Nb<sub>7</sub>Au (P4/mmm, No. 123) by PET-OMAD-S (machine-learned potential) → second-order elastic constant C<sub>44</sub> 37.25 GPa, ν<sub>H</sub> 0.381, longitudinal sound velocity v<sub>l</sub> (polycrystalline) 4.609 km s⁻¹, transverse acoustic velocity v<sub>T</sub> in polycrystalline form 2.018 km s⁻¹, Debye temperature (elastic) 261.8 K
Be<sub>2</sub>Zn<sub>3</sub>Se<sub>4</sub>Te (R3m, No. 160) by SevenNet-0 (machine-learned potential) → second-order elastic constant C<sub>44</sub> 21.80 GPa, ν<sub>H</sub> 0.331, longitudinal sound velocity v<sub>l</sub> (polycrystalline) 4.409 km s⁻¹, transverse acoustic velocity v<sub>T</sub> in polycrystalline form 2.216 km s⁻¹, Debye temperature (elastic) 263.2 K